DFT results

formula	case	functional	remark	ΔBE(Xe 3d5/2) vs. gas-phase XeF₂ (reference Xe bonded to 2 F) [eV]	core-hole screening part of the Xe 3d5/2 CLS relative to Xe coordinated to 2 F in an isolated XeF₂ molecule [eV]
fluorinated wurtzite ZnO(10-10), with 11.9 F per nm²	Xe atom (in FXe; bonded to F, and to O of the surface) of reacted XeF2 (split into FXe (on O) and F (on Zn)), coverage 0.75 per nm²	r²SCAN ΔSCF on r²SCAN+rVV10 geometries	not checked against measurements; the surface is metastable, as it has a lower form; other products may be lower; less sure, as electrons probably drifted into a level that the hole pulls down	-1.51	-2.10